Computed values

r²SCAN run on Ta2Sc2BC2 (P1) finished: calculated density = 8.226 g/cc, average nearest-neighbor distance ⟨dNN⟩ = 2.191 Å, a-axis length = 5.671 Å, length of lattice vector b = 6.500 Å, unit-cell edge length c = 6.511 Å, average nearest-neighbor distance at the 4-coordinate Ta site = 2.172 Å
r²SCAN run on Zn2SnPbAs4 (Ama2) finished: calculated density = 6.048 g/cc, average nearest-neighbor distance ⟨dNN⟩ = 2.513 Å, a-axis length = 8.355 Å, length of lattice vector b = 8.370 Å, unit-cell edge length c = 11.88 Å, average nearest-neighbor distance at the 4-coordinate Pb site = 2.716 Å
GGA-PBEsol run on RuAs4 (C2221) finished: elastic-constant Debye temperature TD = 403.6 K
r²SCAN run on ordered Mg0.5Hg0.5Se (I-42d) finished: formation enthalpy = -0.85 eV per atom
r²SCAN run on Ta2WGe2 (P4/mbm), +1.5% biaxial strain in the (001) plane finished: cell volume per atom = 16.3 Å3/atom
PBE0 run on C10H5Cl2NO2 (P-1), pressurized to 1 GPa finished: calculated bandgap = 4.54 eV
SevenNet-0 (machine-learned potential) run on Mn4BaO7 (P63/m) (remark: not the ground state) finished: cell volume per atom = 14.0 Å3/atom
DD-r2SCANH run on C8H16N2O8S2 (P-1), at 4.5 GPa finished: calculated direct band gap = 6.165 eV